First-principles data

## SrMg6Zn3 (P2_1/m, No. 11)
r2SCAN results
44 component of the elastic stiffness tensor in Voigt notation: 26.5 GPa
55 component of the elastic stiffness tensor in Voigt notation: 18.2 GPa
66 component of the elastic stiffness tensor in Voigt notation: 34.5 GPa
15 component of the elastic stiffness tensor in Voigt notation: -12.8 GPa
25 component of the elastic stiffness tensor in Voigt notation: 3.2 GPa
35 component of the elastic stiffness tensor in Voigt notation: 7.8 GPa

## BiMg2IrO8 (Cmmm, No. 65)
r2SCAN results
44 component of the elastic stiffness tensor in Voigt notation: 71.7 GPa
55 component of the elastic stiffness tensor in Voigt notation: 87.0 GPa
66 component of the elastic stiffness tensor in Voigt notation: 26.2 GPa

## Nb2NiSe2S4 (C2/m, No. 12)
r2SCAN+rVV10 results
11 component of the elastic stiffness tensor in Voigt notation: 40.8 GPa
12 component of the elastic stiffness tensor in Voigt notation: 12.3 GPa
13 component of the elastic stiffness tensor in Voigt notation: 22.3 GPa
22 component of the elastic stiffness tensor in Voigt notation: 179 GPa
23 component of the elastic stiffness tensor in Voigt notation: 33.4 GPa
33 component of the elastic stiffness tensor in Voigt notation: 166 GPa

## Sr3GeO5 (P4/ncc)
r2SCAN results
11 component of the elastic stiffness tensor in Voigt notation: 101 GPa
12 component of the elastic stiffness tensor in Voigt notation: -6.4 GPa
13 component of the elastic stiffness tensor in Voigt notation: 51.5 GPa
33 component of the elastic stiffness tensor in Voigt notation: 146 GPa
44 component of the elastic stiffness tensor in Voigt notation: 56.7 GPa
66 component of the elastic stiffness tensor in Voigt notation: 32.2 GPa

## cobalt digermanide (C2/m, No. 12)
r2SCAN results
46 component of the elastic stiffness tensor in Voigt notation: 2.8 GPa

## NaBrO4·H2O (C2/c, No. 15)
r2SCAN results
44 component of the elastic stiffness tensor in Voigt notation: 8.1 GPa
55 component of the elastic stiffness tensor in Voigt notation: 10.1 GPa
66 component of the elastic stiffness tensor in Voigt notation: 9.6 GPa
15 component of the elastic stiffness tensor in Voigt notation: -1.9 GPa
25 component of the elastic stiffness tensor in Voigt notation: -4.3 GPa
35 component of the elastic stiffness tensor in Voigt notation: -1.8 GPa

## Al2GeSe (I-42d, No. 122)
r2SCAN results
11 component of the elastic stiffness tensor in Voigt notation: 92.9 GPa
12 component of the elastic stiffness tensor in Voigt notation: 49.3 GPa
13 component of the elastic stiffness tensor in Voigt notation: 45.5 GPa
33 component of the elastic stiffness tensor in Voigt notation: 99.6 GPa
44 component of the elastic stiffness tensor in Voigt notation: 45.2 GPa
66 component of the elastic stiffness tensor in Voigt notation: 48.6 GPa

## NbPtZn (P6_3/mmc, No. 194)
r2SCAN results
11 component of the elastic stiffness tensor in Voigt notation: 344 GPa
12 component of the elastic stiffness tensor in Voigt notation: 152 GPa
13 component of the elastic stiffness tensor in Voigt notation: 120 GPa
33 component of the elastic stiffness tensor in Voigt notation: 362 GPa
44 component of the elastic stiffness tensor in Voigt notation: 52.6 GPa

## La6CoRh (R-3)
r2SCAN results
15 component of the elastic stiffness tensor in Voigt notation: 3.1 GPa

## TmCd3 (Cmcm, No. 63)
r2SCAN results
44 component of the elastic stiffness tensor in Voigt notation: 31.8 GPa
55 component of the elastic stiffness tensor in Voigt notation: 47.3 GPa
66 component of the elastic stiffness tensor in Voigt notation: 26.7 GPa

## Ca5LaAu6 (Cmmm, No. 65)
r2SCAN results
44 component of the elastic stiffness tensor in Voigt notation: 25.6 GPa
55 component of the elastic stiffness tensor in Voigt notation: 23.4 GPa
66 component of the elastic stiffness tensor in Voigt notation: 21.2 GPa

## Cu7Ag (Cmmm, No. 65)
r2SCAN results
11 component of the elastic stiffness tensor in Voigt notation: 213 GPa
12 component of the elastic stiffness tensor in Voigt notation: 147 GPa
13 component of the elastic stiffness tensor in Voigt notation: 94.7 GPa
22 component of the elastic stiffness tensor in Voigt notation: 170 GPa
23 component of the elastic stiffness tensor in Voigt notation: 137 GPa
33 component of the elastic stiffness tensor in Voigt notation: 232 GPa